With r2SCAN+U, we obtain for Cs2HgTiO4 (space group P2_1/m, monoclinic) a net moment of 0.00 μB/atom. With DFT-r2SCAN, we obtain for Li6Mg2CdSi3Te12(100) (space group I-4, tetragonal) a surface energy of 0.35 J/m2. Calculations on Mg3Ta6O11 (space group P-3m1) (temperature: 300) with Boltzmann equation in PET-MAD, on a structure that the potential relaxed and DFT didn't yield a share of the lattice thermal conductivity that is tunnelling between modes at 300 K by the Boltzmann equation in a learned potential of 1.81 %, a share of the heat-carrying phonons' scattering that is by four-phonon collisions at 300 K by the Boltzmann equation in a learned potential of 2.6 %, a free path beyond which half of the heat is carried at 300 K by the Boltzmann equation in a learned potential of 77.6 nm, a lattice thermal conductivity along a at 300 K by the Boltzmann equation in a learned potential of 11.64 W/(m K), a lattice thermal conductivity along b at 300 K by the Boltzmann equation in a learned potential of 11.64 W/(m K) and a lattice thermal conductivity along c at 300 K by the Boltzmann equation in a learned potential of 9.48 W/(m K). With HSE06+D3, we obtain for NOF3 (trifluoramine oxide) (space group R3m, rhombohedral) a theoretical band gap of 8.33 eV. With r2SCAN+rVV10, we obtain for LiHfZrRh2CuSn2 (space group R3m, rhombohedral) a shear modulus of 48 GPa and a Young's modulus of 130 GPa. With DFT-PBEsol, we obtain for NbVN(001) (space group P4/nmm, tetragonal) a surface energy of 1.28 J/m2. Calculations on Lu3HfTe4 (space group Pm-3m, cubic) with r2SCAN+rVV10 yield a volume of 26.3 Å³/atom. With r2SCAN+U, we obtain for Ga2AlV3O12 (space group C2/m, monoclinic) a density of 4.25 g/cm³ and an energy above competing phases of 21 meV/atom. Calculations on the (11-1) surface of Sb2O2(SO4) (space group C2/c, monoclinic) with DFT-r2SCAN yield a surface energy of 0.18 J/m2. Calculations on Ti4C3S (space group P6_3/mmc, hexagonal) with DFT-r2SCAN yield a volume of 11.3 Å³/atom. Calculations on Cs4B6Sb11 (space group C2/m, monoclinic) with DFT-HSE06 yield a net moment of 0.00 μB/atom. Calculations on ZnNiPt2O6 (space group Cmmm) with r2SCAN+U yield a bulk modulus of 228 GPa. Calculations on NaAcS2 (space group R-3m, rhombohedral) with DFT-HSE06 yield a theoretical band gap of 3.60 eV. Calculations on MgGeSe3 (space group C2/m, monoclinic) with DFT-r2SCAN yield a density of 4.52 g/cm³, an energy above competing phases of 106 meV/atom and a cohesive energy of 3.32 eV/atom. With G0W0 with the Bethe-Salpeter equation (from r2SCAN), we obtain for (S2)(AsCl3) (space group P-1, triclinic) a theoretical optical gap by G0W0 and the Bethe-Salpeter equation of 0.86 eV, an energy of the lowest direct exciton by G0W0 and the Bethe-Salpeter equation of 0.90 eV and a theoretical binding energy of the exciton that the optical gap counts of 1.77 eV. Calculations on ZnNi2SeO6 (space group Cm) with r2SCAN+U yield a theoretical band gap of 2.20 eV. Calculations on SrMg2N2(102) (space group Pnma, orthorhombic) with DFT-r2SCAN yield a surface energy of 0.98 J/m2. Calculations on AlRhO3 (space group P6_3/mmc, hexagonal) with r2SCAN, Reuss's bound at 300 K yield a Reuss bulk modulus at 300 K by r2SCAN of 235.1 GPa. Calculations on Sc2NbB5 (space group Cmcm) with DFT-r2SCAN yield a shear modulus of 191 GPa and a Young's modulus of 429 GPa. With DFT-PBEsol, we obtain for the (201) surface of PbTa2O6 (lead metatantalate) (space group Pnma, orthorhombic) a surface energy of 0.77 J/m2. Calculations on TaIr (space group Cmcm) with DFT-r2SCAN yield an energy of formation of -0.65 eV/atom. In experiments on Al4SiO8 (mullite, Pbam), the band gap is 7.7 eV (single crystal, 2:1-mullite). Calculations on Al4SiO8 (space group P-4m2, tetragonal) with DFT-HSE06 yield a theoretical band gap of 7.42 eV. Calculations on beta-germanium nitride with DFT-r2SCAN yield a net moment of 0.00 μB/atom. Calculations on Ra3Sn2O5S2 (space group I4/mmm) with r2SCAN+rVV10 yield a density-of-states mass of the electrons of 0.23 mₑ, a density-of-states mass of the holes of 4.97 mₑ, an electrons' least distance to the next band, among the states near their edge of 2.08 eV, an electron mass in the lightest direction of 0.17 mₑ, an electron mass in the heaviest direction of 0.29 mₑ and a distance from the electrons' edge to the other spin's of 0.00 eV. Calculations on Ba4AlVO8 (space group Pc, monoclinic) with DFT-HSE06 yield a theoretical band gap of 4.09 eV. With r2SCAN, for the best-conducting or the mean polarisation, we obtain for BaSrSi4 (space group P-3m1) (remark: above a zero of ε1 at 0.78 eV that is too damped to count) an energy of the lowest plasmon for the best-conducting or the mean polarisation of 12.35 eV. Calculations on NaPd3Pb5 (space group P6/mmm) with DFT-r2SCAN yield a net moment of 0.00 μB/atom. Calculations on BeZnSi2P4 (space group I-4, tetragonal) with DFT-HSE06 yield a theoretical band gap of 1.97 eV. Calculations on Ag2MgTe2(114) (space group P4_2/nmc, tetragonal) with r2SCAN+rVV10 (remark: perhaps lowered by a distortion) yield a surface energy of 0.35 J/m2. With r2SCAN+rVV10, we obtain for InGa3Se4 (space group Pnma, orthorhombic) a density of 5.21 g/cm³, an energy above competing phases of 22 meV/atom and a cohesive energy of 3.47 eV/atom. With DFT-r2SCAN, we obtain for Hf2O (space group P-31m) a resistivity at 300 K of a square wire 8 nm wide in r2SCAN of 36.2 μΩ cm. In experiments on Ca2InN (orthorhombic), the density is 3.915 g/cm³ (single crystal, 160 K, X-ray density from lattice parameters). With DFT-PBEsol, we obtain for Ca2InN (space group Cmcm, orthorhombic) a density of 4.06 g/cm³, an energy above competing phases of -17 meV/atom and a states at Fermi level of 0.31 per eV per atom.